Simulation summary

monoclinic ordered GaSe<sub>0.5</sub>S<sub>0.5</sub> (P2/m)
functional: HSE06
calculated minimum vertical band gap: 2.543 eV

Pr2HfN2S2 (I4/mmm)
functional: PBEsol
density of states within about 0.2 eV of the Fermi energy: 2.304 states/eV per atom
spin polarization near E<sub>F</sub>: 100 %
maximum site-projected spin moment: 1.915 μ_B